compound; symmetry; method; modulus of rigidity [GPa]; elastic modulus (E) [GPa]; experiment
NaGa₂; Imma, #74; r²SCAN; 23; 58; -
Rb₃AuS₂; R3̄c, #167; r²SCAN+rVV10; 8; 21; -
AgAuS; Pnma, #62; r²SCAN+rVV10; 12; 35; -
cubic PbVO3; Pm-3m; GGA-PBE; 81; 212; -
CsRhTiO₄; Pmmn, #59; r²SCAN+rVV10; 30; 81; -
gamma-TiAl; P4/mmm, #123; r²SCAN; 79; 194; TiAl (γ, P4/mmm): shear modulus 70.1 GPa, Young's modulus 185 GPa (298 K)
ReGaSi; P3₂12, #153; r²SCAN; 146.5; 363; -
K₂LiLuCl₆; Fm3̄m, #225; r²SCAN+rVV10; 15.3; 39; -
YCoTe; F4̄3m, #216; r²SCAN; 58; 147; -
LiMg3ScO5; R3m; r²SCAN; 41; 108; -
Co2Ni3Ga6; P4/mmm; r²SCAN; 72; 187; -
ReOs₆; P6₃/m, #176; r²SCAN; 273; 675; -